[optB88-vdW//rev-vdW-DF2] dissociation AlH₂(acac)* → AlH₂* + acac* on the Al/Ni-terminated NiAl(110) surface, acac: acetylacetonate (remark: the same calculation in rev-vdW-DF2 missed its lab check): activation barrier relative to the adsorbed reactant = 1.25 eV, transition-state energy referenced to the vapor-phase reactant = -0.60 eV
[r²SCAN+rVV10 on rescaled rev-vdW-DF2 geometries] diffusion of subsurface N toward the Al-terminated θ-CuAl₂(001) surface, N_sub → N_ads between lowest-energy sites, starting depth ≤ 2.15 Å, weakest-bound of 7 adatoms per cell (9.6 nm⁻²), the rest coadsorbed (remark: not checked against measurements; the layer reconstructs the surface, and other reconstructions may be lower; a whole plane shifted sideways, so it may depend on the slab's size; metastable, as a structure with another adatom moved lies lower; a lower route may have been missed): overall energy barrier without zero-point correction = 1.10 eV
[rev-vdW-DF2//r²SCAN+rVV10] amorphous TiO2 with 4.1 OH per nm², tetrakis(dimethylamido)hafnium adsorbed on a full inhibitor layer of butylphosphonic acid (bound by BuPO3H2 + OH* → PC4H10O3* + H2O; 3.4 per nm²), 1.46 nm² cell (remark: not checked against measurements; one patch of a glass that a learned potential made): E_ads of the molecule (negative = bound) = -0.90 eV
[r²SCAN] a-InGaZnO (In:Ga:Zn = 1:2:1), O atom (bonded to 3 Ga; 2.96 Å from the defect) at interstitial H (charge -1; as a hydroxyl; nearest metals Zn at 2.5 Å, Zn at 2.5 Å, Zn at 2.5 Å, Ga at 3.2 Å and Ga at 3.2 Å) (remark: not checked against measurements; a learned potential made the glass; metals trap two of the electrons, and in HSE06 such forms are almost never as stable as charge +1; includes a lasting rearrangement of the glass; without the cell's charged background, about 0.2 eV higher per unit of positive charge; with the core hole its sign may differ): O 1s XPS binding energy shift (initial-state approximation) referenced to the mean of all O sites in the defect-free film = 0.72 eV, initial-state ΔBE(O 1s) vs. the same atom without the defect = 0.18 eV